At the PET-OMAD-S (machine-learned potential) level, Pd$_{5}$AuIn$_{2}$ in I4/mmm shows an elastic constant C44 of 75.94 GPa, a Poisson's ratio (Hill average) of 0.349, a longitudinal speed of sound in a polycrystal of 4.261 km/s, a transverse speed of sound in a polycrystal of 2.050 km/s and an elastic Debye temperature of 272.7 K.